Formula	System	Functional	Remark	Result
amorphous MoO3 with 4.1 OH per nm² (a model of molybdenum's native oxide)	reaction C2H3O2* + H2 → AcOH + H* at a full inhibitor layer of acetic acid (bound by AcOH + OH* → C2H3O2* + H2O; 4.1 per nm²), 1.46 nm² cell, gas at 10 Pa	transition-state theory on HSE06-D3(BJ)//r²SCAN+rVV10	r2SCAN+rVV10 missed its lab check on layers' densities and losses; an upper limit; from a constrained structure, not a true saddle; one patch of a glass that a learned potential made; the loss may only thin the layer; the reference surface relaxed to a lower form; with estimated vibrations	log10(net TOF / s⁻¹) at 150 °C, without competing reactions -8.4; log10(net TOF / s⁻¹) at 250 °C, without competing reactions -6.0; log10(net TOF / s⁻¹) at 350 °C, without competing reactions -4.4; log10(net TOF / s⁻¹) at 450 °C, without competing reactions -3.2
a-SiO₂ with a surface OH coverage of 4.1 per nm²	reaction [C8H18O3P]* + Ru(tmm)(CO)3 → [C8H18O3P]Ru(tmm)(CO)2* + CO (Ru(tmm)(CO)3 = tricarbonyl(trimethylenemethane)ruthenium) at a full inhibitor layer of octylphosphonic acid (bound by OctPO3H2 + OH* → PC8H18O3* + H2O; 4.1 per nm²), 1.45 nm² cell, gas at 10 Pa	transition-state theory on HSE06-D3(BJ)//r²SCAN+rVV10	not checked against measurements; from a constrained structure, not a true saddle; one patch of a glass that a learned potential made; the final products' energy is unknown; the slab has a lower form; with estimated vibrations	log10(net TOF / s⁻¹) at 150 °C, without competing reactions -51.3; log10(net TOF / s⁻¹) at 250 °C, without competing reactions -41.8; log10(net TOF / s⁻¹) at 350 °C, without competing reactions -35.4